First-principles data

formula; case; theory; remark; change in oxygen K-edge X-ray absorption onset energy from that of the same atom without the defect [eV]; O K-edge XAS centroid shift vs. the same atom in the defect-free structure [eV]
non-crystalline InGaZnO₄ formed by cooling at 3 kelvin per picosecond; "O atom (of a hydroxyl; neighbours In at 2.11 Å (which has 6 O), In at 2.14 Å (6 O); H at 0.980 Å; 0.98 Å from the defect) at interstitial H (charge +1; as a hydroxyl; nearest metals In at 2.6 Å, Zn at 2.6 Å, In at 2.6 Å, Ga at 2.7 Å and Zn at 2.9 Å)"; r2SCAN with half a core hole; "such values missed their lab check; a learned potential made the glass; includes a lasting rearrangement of the glass"; 1.80; 1.46